CaGaPO [P3m1, No. 156] | GW (G₀W₀@r²SCAN) | calculated bandgap: 3.1 eV
Ba2BiTaO6 [C2/m, No. 12], uniaxially strained by +2% along [001], zero transverse strain | GGA-PBEsol | frequency of the lowest Γ-point optical mode (negative values denote imaginary frequencies): 60.56 cm⁻¹ | relative permittivity εr (electronic contribution, averaged over directions): 5.703 | long-wavelength refractive index n∞ averaged over polarisation directions: 2.388